Relaxed structures from a DFT study of Ni(cyclo[C(CHCH3)CHCHCHCH]) adsorbed on Al-terminated NiAl(100)

They can include metastable forms and reference structures, such as a clean host or a free molecule. Learned potentials proposed many of the starting structures, and made any amorphous part.

A slab (Al48C7H8Ni37), relaxed in rev-vdW-DF2 with the first 48 atoms held:
100
Lattice="10.3862 0 0 -3.9947 9.5872 0 0 0 27.5" pbc="T T F"
Al 1.997 0.4 6
Al 5.992 1.198 6
Al -0.399 1.997 6
Al 3.595 2.796 6
Al 7.59 3.595 6
Al 1.198 4.394 6
Al 5.193 5.193 6
Al -1.198 5.992 6
Al 2.796 6.791 6
Al 6.791 7.59 6
Al 0.399 8.389 6
Al 4.394 9.188 6
Ni 0 0 7.44
Ni 3.995 0.799 7.44
Ni 7.989 1.598 7.44
Ni 1.598 2.397 7.44
Ni 5.593 3.196 7.44
Ni -0.799 3.995 7.44
Ni 3.196 4.794 7.44
Ni 7.19 5.593 7.44
Ni 0.799 6.392 7.44
Ni 4.794 7.19 7.44
Ni -1.598 7.989 7.44
Ni 2.397 8.788 7.44
Al 1.997 0.4 8.881
Al 5.992 1.198 8.881
Al -0.399 1.997 8.881
Al 3.595 2.796 8.881
Al 7.59 3.595 8.881
Al 1.198 4.394 8.881
Al 5.193 5.193 8.881
Al -1.198 5.992 8.881
Al 2.796 6.791 8.881
Al 6.791 7.59 8.881
Al 0.399 8.389 8.881
Al 4.394 9.188 8.881
Ni 0 0 10.321
Ni 3.995 0.799 10.321
Ni 7.989 1.598 10.321
Ni 1.598 2.397 10.321
Ni 5.593 3.196 10.321
Ni -0.799 3.995 10.321
Ni 3.196 4.794 10.321
Ni 7.19 5.593 10.321
Ni 0.799 6.392 10.321
Ni 4.794 7.19 10.321
Ni -1.598 7.989 10.321
Ni 2.397 8.788 10.321
Al 5.999 1.203 11.733
Al 7.603 3.588 11.744
Al 2.794 6.777 11.746
Al 0.38 8.364 11.745
Al 1.964 0.414 11.788
Al -0.385 1.974 11.793
Al 3.572 2.798 11.772
Al 1.22 4.394 11.777
Al 5.182 5.194 11.772
Al -1.189 6.006 11.756
Al 6.794 7.618 11.794
Al 4.412 9.198 11.763
Ni 4.001 0.771 13.146
Ni 2.365 8.786 13.117
Ni 8.008 1.592 13.231
Ni 5.588 3.178 13.188
Ni -0.753 4.002 13.185
Ni 7.185 5.583 13.171
Ni 4.801 7.215 13.176
Ni -1.621 8.03 13.238
Ni 3.213 4.802 13.285
Ni 0.816 6.37 13.301
Ni 1.551 2.416 13.35
Ni 6.371 9.582 13.427
Al 2.829 6.862 14.546
Al 2.04 0.416 14.647
Al 5.976 1.148 14.556
Al 3.658 2.754 14.592
Al 7.571 3.523 14.551
Al -1.185 6.008 14.557
Al 0.402 8.401 14.587
Al 4.31 9.176 14.616
Al -0.474 2.07 14.747
Al 1.258 4.422 14.706
Al 5.17 5.208 14.674
Al 6.769 7.546 14.745
Ni 7.272 5.438 15.802
C -1.075 2.975 16.609
C 7.853 3.448 16.78
C 1.144 4.282 16.794
H 1.621 3.296 16.933
H 7.082 2.712 17.036
C -0.289 4.186 16.951
H -0.863 2.144 17.31
H 1.501 6.386 17.279
C -1.156 5.218 17.387
H 2.945 5.357 17.368
C 7.882 4.715 17.501
C 1.861 5.382 17.562
H -0.819 6.168 17.802
H 7.17 5.025 18.269
H 1.713 5.277 18.653

A slab (Al48C7H8Ni37), relaxed in rev-vdW-DF2 with the first 48 atoms held:
100
Lattice="10.3862 0 0 -3.9947 9.5872 0 0 0 27.5" pbc="T T F"
Al 1.997 0.4 6
Al 5.992 1.198 6
Al -0.399 1.997 6
Al 3.595 2.796 6
Al 7.59 3.595 6
Al 1.198 4.394 6
Al 5.193 5.193 6
Al -1.198 5.992 6
Al 2.796 6.791 6
Al 6.791 7.59 6
Al 0.399 8.389 6
Al 4.394 9.188 6
Ni 0 0 7.44
Ni 3.995 0.799 7.44
Ni 7.989 1.598 7.44
Ni 1.598 2.397 7.44
Ni 5.593 3.196 7.44
Ni -0.799 3.995 7.44
Ni 3.196 4.794 7.44
Ni 7.19 5.593 7.44
Ni 0.799 6.392 7.44
Ni 4.794 7.19 7.44
Ni -1.598 7.989 7.44
Ni 2.397 8.788 7.44
Al 1.997 0.4 8.881
Al 5.992 1.198 8.881
Al -0.399 1.997 8.881
Al 3.595 2.796 8.881
Al 7.59 3.595 8.881
Al 1.198 4.394 8.881
Al 5.193 5.193 8.881
Al -1.198 5.992 8.881
Al 2.796 6.791 8.881
Al 6.791 7.59 8.881
Al 0.399 8.389 8.881
Al 4.394 9.188 8.881
Ni 0 0 10.321
Ni 3.995 0.799 10.321
Ni 7.989 1.598 10.321
Ni 1.598 2.397 10.321
Ni 5.593 3.196 10.321
Ni -0.799 3.995 10.321
Ni 3.196 4.794 10.321
Ni 7.19 5.593 10.321
Ni 0.799 6.392 10.321
Ni 4.794 7.19 10.321
Ni -1.598 7.989 10.321
Ni 2.397 8.788 10.321
Al -0.4 2.011 11.749
Al 2.805 6.793 11.745
Al 1.986 0.392 11.759
Al 5.974 1.204 11.768
Al 3.641 2.795 11.765
Al 7.583 3.634 11.81
Al 1.182 4.394 11.755
Al 5.233 5.191 11.796
Al -1.22 5.983 11.794
Al 6.794 7.554 11.8
Al 0.395 8.387 11.765
Al 4.384 9.188 11.757
Ni 3.207 4.793 13.147
Ni 3.948 0.767 13.246
Ni 7.965 1.633 13.19
Ni 1.672 2.409 13.171
Ni 0.832 6.389 13.185
Ni 4.785 7.188 13.221
Ni -1.61 7.998 13.22
Ni 6.376 9.565 13.231
Ni -0.839 4.033 13.341
Ni 2.366 8.746 13.261
Ni 5.639 3.24 13.367
Ni 7.213 5.547 13.519
Al 5.944 1.162 14.543
Al -0.332 2.034 14.478
Al 1.979 0.404 14.634
Al 3.587 2.812 14.629
Al 1.243 4.395 14.583
Al -1.116 6.066 14.644
Al 2.804 6.751 14.62
Al 0.387 8.363 14.647
Al 4.346 9.212 14.557
Al 5.118 5.23 14.678
Al 6.771 7.628 14.691
Al 7.651 3.46 14.849
Ni 10.277 0.148 15.905
C 8.041 2.891 16.857
C 8.949 1.735 17.102
H 7.029 2.582 17.178
C 8.572 0.346 17.273
H -0.977 4.563 17.269
H 3.55 9.567 17.254
C -0.024 1.781 17.385
H 0.59 2.68 17.365
H 7.703 4.923 17.579
C 8.467 4.134 17.654
C 5.698 9.198 17.805
C 0.418 0.501 17.869
H 5.669 8.166 18.147
H 1.408 0.279 18.259
H 8.623 3.907 18.724

A slab (Al48C7H8Ni37), relaxed in rev-vdW-DF2 with the first 48 atoms held:
100
Lattice="10.3862 0 0 -3.9947 9.5872 0 0 0 27.5" pbc="T T F"
Al 1.997 0.4 6
Al 5.992 1.198 6
Al -0.399 1.997 6
Al 3.595 2.796 6
Al 7.59 3.595 6
Al 1.198 4.394 6
Al 5.193 5.193 6
Al -1.198 5.992 6
Al 2.796 6.791 6
Al 6.791 7.59 6
Al 0.399 8.389 6
Al 4.394 9.188 6
Ni 0 0 7.44
Ni 3.995 0.799 7.44
Ni 7.989 1.598 7.44
Ni 1.598 2.397 7.44
Ni 5.593 3.196 7.44
Ni -0.799 3.995 7.44
Ni 3.196 4.794 7.44
Ni 7.19 5.593 7.44
Ni 0.799 6.392 7.44
Ni 4.794 7.19 7.44
Ni -1.598 7.989 7.44
Ni 2.397 8.788 7.44
Al 1.997 0.4 8.881
Al 5.992 1.198 8.881
Al -0.399 1.997 8.881
Al 3.595 2.796 8.881
Al 7.59 3.595 8.881
Al 1.198 4.394 8.881
Al 5.193 5.193 8.881
Al -1.198 5.992 8.881
Al 2.796 6.791 8.881
Al 6.791 7.59 8.881
Al 0.399 8.389 8.881
Al 4.394 9.188 8.881
Ni 0 0 10.321
Ni 3.995 0.799 10.321
Ni 7.989 1.598 10.321
Ni 1.598 2.397 10.321
Ni 5.593 3.196 10.321
Ni -0.799 3.995 10.321
Ni 3.196 4.794 10.321
Ni 7.19 5.593 10.321
Ni 0.799 6.392 10.321
Ni 4.794 7.19 10.321
Ni -1.598 7.989 10.321
Ni 2.397 8.788 10.321
Al -1.208 5.978 11.736
Al 0.41 8.403 11.736
Al 1.983 0.412 11.775
Al 5.983 1.195 11.759
Al -0.375 1.994 11.777
Al 3.586 2.794 11.79
Al 7.587 3.607 11.76
Al 1.198 4.376 11.759
Al 5.191 5.204 11.792
Al 2.814 6.799 11.762
Al 6.772 7.598 11.777
Al 4.406 9.166 11.78
Ni 8.002 1.595 13.113
Ni 0.781 6.403 13.118
Ni -1.572 7.974 13.137
Ni 3.979 0.782 13.231
Ni 5.615 3.178 13.245
Ni -0.797 3.976 13.233
Ni 3.167 4.812 13.197
Ni 7.197 5.616 13.233
Ni 2.415 8.794 13.239
Ni 10.358 0.017 13.303
Ni 1.589 2.404 13.347
Ni 4.781 7.197 13.362
Al 2.02 0.345 14.612
Al 6.004 1.125 14.623
Al 7.667 3.623 14.63
Al 1.181 4.462 14.602
Al -1.171 6.013 14.568
Al 2.725 6.778 14.607
Al 6.851 7.593 14.618
Al 0.393 8.355 14.57
Al -0.418 2.007 14.712
Al 3.574 2.811 14.658
Al 5.171 5.194 14.657
Al 4.372 9.209 14.719
Ni 5.614 3.172 15.787
C 8.068 0.608 16.499
C 8.97 1.893 16.503
C 6.635 1.134 16.743
C 7.994 3.056 16.752
H 5.92 0.463 17.235
H 8.391 3.969 17.211
H -0.681 1.852 17.327
C 6.741 2.503 17.271
H 4.348 9.523 17.333
C 5.669 3.225 17.854
H 6.607 5.183 18.027
H 4.839 2.616 18.23
C 5.844 4.566 18.524
H 4.903 5.135 18.517
H 6.146 4.443 19.58

A slab (Al48C7H8Ni37), relaxed in rev-vdW-DF2 with the first 48 atoms held:
100
Lattice="10.3862 0 0 -3.9947 9.5872 0 0 0 27.5" pbc="T T F"
Al 1.997 0.4 6
Al 5.992 1.198 6
Al -0.399 1.997 6
Al 3.595 2.796 6
Al 7.59 3.595 6
Al 1.198 4.394 6
Al 5.193 5.193 6
Al -1.198 5.992 6
Al 2.796 6.791 6
Al 6.791 7.59 6
Al 0.399 8.389 6
Al 4.394 9.188 6
Ni 0 0 7.44
Ni 3.995 0.799 7.44
Ni 7.989 1.598 7.44
Ni 1.598 2.397 7.44
Ni 5.593 3.196 7.44
Ni -0.799 3.995 7.44
Ni 3.196 4.794 7.44
Ni 7.19 5.593 7.44
Ni 0.799 6.392 7.44
Ni 4.794 7.19 7.44
Ni -1.598 7.989 7.44
Ni 2.397 8.788 7.44
Al 1.997 0.4 8.881
Al 5.992 1.198 8.881
Al -0.399 1.997 8.881
Al 3.595 2.796 8.881
Al 7.59 3.595 8.881
Al 1.198 4.394 8.881
Al 5.193 5.193 8.881
Al -1.198 5.992 8.881
Al 2.796 6.791 8.881
Al 6.791 7.59 8.881
Al 0.399 8.389 8.881
Al 4.394 9.188 8.881
Ni 0 0 10.321
Ni 3.995 0.799 10.321
Ni 7.989 1.598 10.321
Ni 1.598 2.397 10.321
Ni 5.593 3.196 10.321
Ni -0.799 3.995 10.321
Ni 3.196 4.794 10.321
Ni 7.19 5.593 10.321
Ni 0.799 6.392 10.321
Ni 4.794 7.19 10.321
Ni -1.598 7.989 10.321
Ni 2.397 8.788 10.321
Al 3.579 2.77 11.747
Al 1.19 4.386 11.749
Al 5.198 5.2 11.738
Al 6.779 7.602 11.745
Al 2 0.413 11.751
Al 6.015 1.174 11.788
Al -0.417 2.017 11.78
Al 7.596 3.575 11.768
Al -1.19 5.985 11.771
Al 2.806 6.81 11.761
Al 0.426 8.399 11.792
Al 4.366 9.195 11.796
Ni 3.21 4.763 13.113
Ni -0.016 0.049 13.19
Ni 4.016 0.789 13.222
Ni 5.555 3.184 13.17
Ni 7.185 5.596 13.186
Ni 0.834 6.403 13.17
Ni 4.785 7.212 13.239
Ni -1.604 7.987 13.17
Ni 1.555 2.402 13.293
Ni -0.785 4.022 13.277
Ni 8.008 1.558 13.378
Ni 2.409 8.754 13.42
Al 1.994 0.421 14.561
Al 5.959 1.221 14.628
Al 3.586 2.802 14.596
Al 7.534 3.647 14.551
Al 1.259 4.447 14.572
Al 5.158 5.162 14.557
Al 2.823 6.702 14.618
Al 6.733 7.544 14.561
Al -0.414 2.078 14.717
Al -1.155 5.978 14.671
Al 0.376 8.35 14.736
Al 4.497 9.151 14.758
Ni -1.755 8.002 15.786
C 5.578 8.956 16.642
C -0.429 1.932 16.802
C 6.573 7.79 16.805
C 0.016 0.557 16.938
H 7.809 1.585 17.102
H 6.191 6.801 17.083
H 0.347 2.633 17.151
H 8.297 3.285 17.233
C 1.323 0.155 17.309
H 4.722 8.836 17.332
C 8.613 2.25 17.453
C -2.628 8.307 17.481
H 2.076 0.849 17.687
H -2.066 7.792 18.263
H 8.674 2.15 18.552

A slab (Al48C7H8Ni37), relaxed in rev-vdW-DF2 with the first 48 atoms held:
100
Lattice="10.3862 0 0 -3.9947 9.5872 0 0 0 27.5" pbc="T T F"
Al 1.997 0.4 6
Al 5.992 1.198 6
Al -0.399 1.997 6
Al 3.595 2.796 6
Al 7.59 3.595 6
Al 1.198 4.394 6
Al 5.193 5.193 6
Al -1.198 5.992 6
Al 2.796 6.791 6
Al 6.791 7.59 6
Al 0.399 8.389 6
Al 4.394 9.188 6
Ni 0 0 7.44
Ni 3.995 0.799 7.44
Ni 7.989 1.598 7.44
Ni 1.598 2.397 7.44
Ni 5.593 3.196 7.44
Ni -0.799 3.995 7.44
Ni 3.196 4.794 7.44
Ni 7.19 5.593 7.44
Ni 0.799 6.392 7.44
Ni 4.794 7.19 7.44
Ni -1.598 7.989 7.44
Ni 2.397 8.788 7.44
Al 1.997 0.4 8.881
Al 5.992 1.198 8.881
Al -0.399 1.997 8.881
Al 3.595 2.796 8.881
Al 7.59 3.595 8.881
Al 1.198 4.394 8.881
Al 5.193 5.193 8.881
Al -1.198 5.992 8.881
Al 2.796 6.791 8.881
Al 6.791 7.59 8.881
Al 0.399 8.389 8.881
Al 4.394 9.188 8.881
Ni 0 0 10.321
Ni 3.995 0.799 10.321
Ni 7.989 1.598 10.321
Ni 1.598 2.397 10.321
Ni 5.593 3.196 10.321
Ni -0.799 3.995 10.321
Ni 3.196 4.794 10.321
Ni 7.19 5.593 10.321
Ni 0.799 6.392 10.321
Ni 4.794 7.19 10.321
Ni -1.598 7.989 10.321
Ni 2.397 8.788 10.321
Al 7.591 3.591 11.744
Al -1.19 5.971 11.748
Al 4.399 9.193 11.749
Al 2.009 0.41 11.781
Al 5.981 1.212 11.762
Al -0.382 1.976 11.777
Al 3.575 2.789 11.784
Al 1.206 4.373 11.766
Al 5.176 5.194 11.762
Al 2.782 6.805 11.757
Al 6.787 7.608 11.766
Al 0.411 8.4 11.761
Ni 7.17 5.603 13.098
Ni -1.576 7.973 13.141
Ni 7.995 1.606 13.213
Ni 3.202 4.823 13.2
Ni 0.773 6.367 13.196
Ni 4.787 7.206 13.213
Ni 4.027 0.819 13.304
Ni 1.572 2.343 13.322
Ni 5.57 3.214 13.264
Ni -0.777 3.944 13.254
Ni 2.39 8.848 13.254
Ni -3.967 9.551 13.324
Al 7.595 3.634 14.549
Al 2.042 0.323 14.644
Al 3.571 2.841 14.625
Al 1.211 4.402 14.594
Al -1.206 6.004 14.596
Al 2.759 6.801 14.567
Al 0.392 8.358 14.597
Al 4.393 9.161 14.566
Al 6.036 1.253 14.653
Al -0.446 1.97 14.696
Al 5.16 5.243 14.681
Al 6.84 7.531 14.687
Ni 7.211 5.475 15.868
C 9.145 1.69 16.739
C 8.796 0.252 16.822
C 6.783 1.424 16.754
C 7.87 2.401 16.84
C 7.415 0.12 16.887
H 2.879 8.773 17.032
H 5.518 9.043 17.026
C 7.721 3.811 17.07
H 5.821 1.632 17.233
H -0.561 4.386 17.244
H -0.387 2.05 17.324
H 6.727 4.034 17.506
C -1.504 4.482 17.803
H -1.677 5.56 17.954
H -1.363 4.022 18.8
